Computed values

Task: estimate the r2SCAN+U+rVV10 result for rhombohedral FeCuO2.
Answer: density 5.56 g cm⁻³ and energy relative to competing phases 23 meV per atom
Experiment gives it a density of 5.52 g/cm³ (delafossite, synthetic).